HfCl4 adsorbed on a full inhibitor layer of dichlorodimethylsilane (bound by SiMe2Cl2 + H* → SiC2H6Cl* + HCl; 3.3 per nm²), less one molecule per cell, on amorphous HfO<sub>2</sub> surface with an OH density of 6.7 nm⁻² (cell footprint 1.19 nm², gas pressure set to 10 Pa) was studied in transition-state theory on rev-vdW-DF2//r²SCAN+rVV10 (remark: not checked against measurements; one patch of a glass that a learned potential made; with estimated vibrations), where its base-10 logarithm of the equilibrium fractional coverage of the intact adsorbate at 250 °C, without reactions equals -5.5.